DFT results

Pt4CuAg [I-4m2] by EAM (force field) => mixing energy relative to Pt2Ag and Pt2Cu in the Fd-3m structure 6.757 meV/atom